First-principles data

Task: estimate the r2SCAN result for InAl$_2$GaP$_2$Sb$_2$ in #6.
Answer: average volume per atom 26 Å³ per atom

Task: estimate the r2SCAN+D3(BJ)-ATM result for Rb$_2$YScS$_4$ in #10.
Answer: total (electronic + ionic) dielectric constant 12

Q: What does SevenNet-l3i5 (machine-learned potential) give for Sc$_2$AsO$_2$ in #139?
A: The average volume per atom is 15 Å³ per atom.

Q: What does PET-MAD-S 1.6 (machine-learned potential) give for RbClF$_2$ in #166?
A: The enthalpy of formation is -1.8 eV atom⁻¹.

Q: What does r2SCAN give for Be$_2$Cd$_3$S$_3$Se$_2$ in #160 (remark: without LO-TO splitting)?
A: The highest optical phonon frequency at Γ is 614 cm⁻¹.

Q: What does LDA give for RhAu$_3$ in #221?
A: The calculated band-gap energy is 0.0 eV.

Task: estimate the PBEsol result for FrPtF$_6$ in #166 (remark: without LO-TO splitting).
Answer: highest optical phonon frequency at Γ 624 cm⁻¹

Task: estimate the PET-OMAD-S (machine-learned potential) result for Sc$_6$LiCd$_2$Ga$_3$ in #71.
Answer: polycrystalline shear modulus in the Voigt-Reuss-Hill approximation 37.19 GPa, Young's modulus (Voigt–Reuss–Hill average) 94.74 GPa, largest normal-mode wavenumber at the simulation cell's Brillouin-zone center 358.1 cm⁻¹, enthalpy of mixing ΔH$_{mix}$ from the Fm-3m end members Sc$_2$CdGa and Sc$_2$LiGa -5.550 meV/atom, ν$_H$ 0.274 and v$_L$ (polycrystal) 4.838 km s⁻¹